Computed values

| Formula | Symmetry | Functional | Bulk modulus [GPa] |
|---|---|---|---|
| Au1 Mg1 Y1 | P-62m, hexagonal | r2SCAN | 77 |